Calculated properties

At the DFT (PBEsol) level, a neutral C vacancy (site 3 of 4) in SnSi7C8 in C2 (48-atom cell, from the pure elements) (remark: doubtful: the cell isn't fully relaxed) shows a formation energy of 4.41 eV.

At the PET-MAD-S 1.6 (machine-learned potential) level, a neutral vanadium vacancy defect (Va_V) in VSiSb in P4/nmm (24-atom cell, from the pure elements) shows a formation energy of 2.28 eV.